Calculated properties

Ti3Ra3O8 in #2
functional: r²SCAN+U
distance to the next valence band of its spin: 0.74 eV

VSrCs2I6 in #225
functional: r²SCAN+U+rVV10
distance to the next valence band of its spin: 0.02 eV

Pu3CaRb2O12 in #5
functional: r2SCAN
distance to the next valence band of its spin: 0.57 eV

PuNdRb2O6 in #225
functional: r2SCAN
distance to the next valence band of its spin: 0.00 eV

NiAl2TeO6 in C2/c
functional: r²SCAN+U
distance to the next valence band of its spin: 0.00 eV

NiZnRbCl6 in #5
functional: r²SCAN+U+rVV10
distance to the next valence band of its spin: 0.04 eV

Cr2Cs3I9 in #194
functional: r²SCAN+U+rVV10
distance to the next valence band of its spin: 0.00 eV

MnSr2N3 in #2
functional: r2SCAN
distance to the next valence band of its spin: 0.87 eV

NbCr3Ag2S8 in #17
functional: r2SCAN
distance to the next valence band of its spin: 0.04 eV

HfMnK2Se4 in #10
functional: r²SCAN+rVV10
distance to the next valence band of its spin: 0.37 eV

Mg2TiO5B in #55
functional: r²SCAN+U
distance to the next valence band of its spin: 0.00 eV

Ca3MnN3 in Cmcm
functional: r2SCAN
distance to the next valence band of its spin: 0.49 eV

NiCaTl2F6 in #225
functional: r²SCAN+U
distance to the next valence band of its spin: 0.01 eV

CrMgSi2O6 in #15
functional: r²SCAN+U
distance to the next valence band of its spin: 0.00 eV

RhCuLiF6 in #15
functional: r2SCAN
distance to the next valence band of its spin: 0.19 eV

InPdTlCl6 in #149
functional: r²SCAN+rVV10
distance to the next valence band of its spin: 0.07 eV